{"compound": "tetragonal Al1 Au1 Ti1", "space_group": "I4mm", "system": "(110) slab, 8.3 Å film", "method": "r²SCAN", "mean distance to the nearest neighbour [Å]": 2.707, "distance between the film's outermost nuclei [Å]": 6.284, "shortest distance between two atoms [Å]": 2.659}
{"compound": "tetragonal Nb1 Ti1 Zn6", "space_group": "P4/mmm", "method": "SevenNet-0 (machine-learned potential)", "volume [Å³ per atom]": 15}
{"compound": "rhombohedral Co4 Mg1 Ti3", "space_group": "R-3m", "system": "substitutional Ni on the Co site (Ni(Co)) (next to 6 Co, 1 Mg and 7 Ti), 1 in 16", "method": "PBEsol", "density of states within about 0.4 eV of the Fermi level [states/eV per atom]": 0.801, "spin polarisation near the Fermi level [%]": 15.32, "net spin moment of the cell [μB]": 6.07, "largest spin moment on one atom [μB]": 0.646}
{"compound": "Ag2HgSnS3Te", "space_group": "Cm", "method": "SCAN", "theoretical gap between filled and empty levels [eV]": 0.034}